Calculated properties

[DFT-r2SCAN] InAg32Li7F40 (001) [P-4]: surface energy per unit area = 0.46 J/m2
[r2SCAN+rVV10] Na2InGaGe4N8 [Pc]: G-modulus = 77 GPa, Young's modulus = 199 GPa